DFT results

AlAuCaGa (space group Amm2) was studied in r²SCAN, where its bare plasma frequency ωpl equals 4.35 eV, its root-mean-square Fermi velocity equals 7.48 ×10⁵ m/s, its figure of merit ρ0λ equals 20.6 ×10⁻¹⁶ Ω m², its lowest free-carrier plasma energy equals 3.38 eV, its highest plasma frequency ωp in any direction equals 5.37 eV and its ρλ product along the best axis equals 13.9 ×10⁻¹⁶ Ω m².

Mg4MoRh5 (space group P4/mmm) was studied in r²SCAN, where its bare plasma frequency ωpl equals 5.26 eV, its root-mean-square Fermi velocity equals 5.45 ×10⁵ m/s, its figure of merit ρ0λ equals 10.1 ×10⁻¹⁶ Ω m², its lowest free-carrier plasma energy equals 3.72 eV, its highest plasma frequency ωp in any direction equals 5.88 eV and its ρλ product along the best axis equals 8.11 ×10⁻¹⁶ Ω m².

Ru5Pt (space group P-62m) was studied in r²SCAN, where its bare plasma frequency ωpl equals 5.10 eV, its root-mean-square Fermi velocity equals 4.42 ×10⁵ m/s, its figure of merit ρ0λ equals 9.11 ×10⁻¹⁶ Ω m², its lowest free-carrier plasma energy equals 4.26 eV, its highest plasma frequency ωp in any direction equals 6.46 eV and its ρλ product along the best axis equals 5.86 ×10⁻¹⁶ Ω m².

BaCa2PtSr (space group P4/mmm) was studied in r²SCAN, where its bare plasma frequency ωpl equals 2.74 eV, its root-mean-square Fermi velocity equals 4.19 ×10⁵ m/s, its figure of merit ρ0λ equals 30.3 ×10⁻¹⁶ Ω m², its lowest free-carrier plasma energy equals 2.58 eV, its highest plasma frequency ωp in any direction equals 2.81 eV and its ρλ product along the best axis equals 30.2 ×10⁻¹⁶ Ω m².

GaSbY4 (space group C2/c) was studied in r²SCAN, where its bare plasma frequency ωpl equals 1.90 eV, its root-mean-square Fermi velocity equals 2.48 ×10⁵ m/s, its figure of merit ρ0λ equals 37.8 ×10⁻¹⁶ Ω m², its lowest free-carrier plasma energy equals 1.32 eV, its highest plasma frequency ωp in any direction equals 2.41 eV and its ρλ product along the best axis equals 28.5 ×10⁻¹⁶ Ω m².

Within r²SCAN, Ga2SnZn3 (space group C2/m) is found to have a bare plasma frequency ωpl of 7.05 eV, a root-mean-square Fermi velocity of 10.0 ×10⁵ m/s, a figure of merit ρ0λ of 10.6 ×10⁻¹⁶ Ω m², a lowest free-carrier plasma energy of 5.91 eV, a highest plasma frequency ωp in any direction of 8.13 eV and a ρλ product along the best axis of 8.60 ×10⁻¹⁶ Ω m².

AcBa3Mn2O8 (space group Amm2) was studied in r2SCAN+U, where its bare plasma frequency ωpl equals 2.27 eV, its root-mean-square Fermi velocity equals 8.40 ×10⁵ m/s, its figure of merit ρ0λ equals 80.1 ×10⁻¹⁶ Ω m², its lowest free-carrier plasma energy equals 0.04 eV, its highest plasma frequency ωp in any direction equals 2.88 eV and its ρλ product along the best axis equals 49.7 ×10⁻¹⁶ Ω m².

Within r²SCAN, As2BaNiRu (space group I-4m2) is found to have a bare plasma frequency ωpl of 3.69 eV, a root-mean-square Fermi velocity of 3.90 ×10⁵ m/s, a figure of merit ρ0λ of 15.5 ×10⁻¹⁶ Ω m², a lowest free-carrier plasma energy of 3.01 eV, a highest plasma frequency ωp in any direction of 3.99 eV and a ρλ product along the best axis of 12.9 ×10⁻¹⁶ Ω m².

Within r²SCAN, Ni4AuIn (space group F-43m) is found to have a bare plasma frequency ωpl of 5.24 eV, a root-mean-square Fermi velocity of 4.21 ×10⁵ m/s, a figure of merit ρ0λ of 8.55 ×10⁻¹⁶ Ω m² and a degree of spin polarization of the current of 32 %.

Within r²SCAN, Fe2IrPd (space group Pmmm) is found to have a bare plasma frequency ωpl of 3.89 eV, a root-mean-square Fermi velocity of 3.72 ×10⁵ m/s, a figure of merit ρ0λ of 13.4 ×10⁻¹⁶ Ω m², a lowest free-carrier plasma energy of 2.52 eV, a highest plasma frequency ωp in any direction of 5.67 eV and a ρλ product along the best axis of 6.54 ×10⁻¹⁶ Ω m².

BiTi3 (space group Pm-3n) was studied in r²SCAN, where its bare plasma frequency ωpl equals 2.70 eV, its root-mean-square Fermi velocity equals 3.25 ×10⁵ m/s, its figure of merit ρ0λ equals 22.8 ×10⁻¹⁶ Ω m² and its degree of spin polarization of the current equals 16 %.

Within r²SCAN, CuHfZn2 (space group Cmcm) is found to have a bare plasma frequency ωpl of 4.27 eV, a root-mean-square Fermi velocity of 5.03 ×10⁵ m/s, a figure of merit ρ0λ of 14.3 ×10⁻¹⁶ Ω m², a lowest free-carrier plasma energy of 3.73 eV, a highest plasma frequency ωp in any direction of 4.64 eV and a ρλ product along the best axis of 12.7 ×10⁻¹⁶ Ω m².

Within r²SCAN, GaIn6Zn (space group Amm2) is found to have a bare plasma frequency ωpl of 9.00 eV, a root-mean-square Fermi velocity of 13.2 ×10⁵ m/s, a figure of merit ρ0λ of 8.37 ×10⁻¹⁶ Ω m², a lowest free-carrier plasma energy of 8.87 eV, a highest plasma frequency ωp in any direction of 9.17 eV and a ρλ product along the best axis of 7.87 ×10⁻¹⁶ Ω m².

SrLaAu2 (space group P4/mmm) was studied in r²SCAN, where its bare plasma frequency ωpl equals 5.58 eV, its root-mean-square Fermi velocity equals 6.40 ×10⁵ m/s, its figure of merit ρ0λ equals 10.7 ×10⁻¹⁶ Ω m², its lowest free-carrier plasma energy equals 5.48 eV, its highest plasma frequency ωp in any direction equals 5.77 eV and its ρλ product along the best axis equals 10.1 ×10⁻¹⁶ Ω m².

Ba2LaO4Sr (space group P2/m) was studied in r²SCAN, where its bare plasma frequency ωpl equals 3.63 eV, its root-mean-square Fermi velocity equals 6.48 ×10⁵ m/s, its figure of merit ρ0λ equals 24.4 ×10⁻¹⁶ Ω m², its lowest free-carrier plasma energy equals 3.25 eV, its highest plasma frequency ωp in any direction equals 3.88 eV and its ρλ product along the best axis equals 22.1 ×10⁻¹⁶ Ω m².

Ga8RhY2 (space group P4/mmm) was studied in r²SCAN, where its bare plasma frequency ωpl equals 5.29 eV, its root-mean-square Fermi velocity equals 7.88 ×10⁵ m/s, its figure of merit ρ0λ equals 14.5 ×10⁻¹⁶ Ω m², its lowest free-carrier plasma energy equals 3.77 eV, its highest plasma frequency ωp in any direction equals 5.90 eV and its ρλ product along the best axis equals 11.9 ×10⁻¹⁶ Ω m².